First-principles data

| crystal | symmetry | system | functional | remark | me* [m₀] | experiment |
|---|---|---|---|---|---|---|
| HgPNI2 | Amm2 | at 1 GPa | GLLB-SC | doubtful: the k-points may have missed a band edge, or a crossing of bands | 0.78 | - |
| ordered Sn0.25Si0.25Ge0.5O2 | P-1 | +0.5% (001) biaxial strain | MS2 | - | 0.25 | - |
| ordered TiPtGe0.5Si0.5 | R3m | +1% (11-20) biaxial strain | PBEsol | doubtful | 0.53 | - |
| YSc2In2N5 | Cmcm | - | r2SCAN | - | 0.41 | - |
| ordered GaSe0.75S0.25 | P3m1 | -2% (0001) biaxial strain | PBE+D3(BJ) | - | 0.43 | - |
| cubic PbZrO3 | Pm-3m | - | PBEsol | - | 0.27 | - |
| Ba2SrTi3O9 | Pmm2 | - | vdW-DF-cx | - | 0.63 | - |
| ScPS4 | I-4 | - | TPSS | - | 1.45 | - |
| SnSi4C5 | R3m | +6.75% shear strain between [1-100] and [0001] | LAK | - | 0.42 | - |
| TiO2 | P3121 | lattice parameters set to SnO2 values | LDA | - | 3.40 | unstrained TiO2 (anatase, I41/amd): electron mass 1 m_e (smallest effective mass, slightly oxygen-deficient) |
| Pb2CdWO6 | Imm2 | - | LDA+U | doubtful | 1.79 | - |
| BeBrCl | Ima2 | [001] axis strained uniaxially by -2% | r2SCAN+D3(BJ) | - | 0.56 | - |